antipolar Pbca-Hf₀.₅Zr₀.₅O₂ with 6.25% of the host cations replaced by silicon, Hf₁₅Zr₁₅Si₂O₆₄ SQS supercell, one configuration, matched to the polar phase's (111) plane at +1% biaxial strain, own lowest-energy orientation by r2SCAN+rVV10 (remark: not checked against measurements; the monoclinic phase is strongly distorted) -> ΔE relative to the m-phase film -8.3 meV per formula unit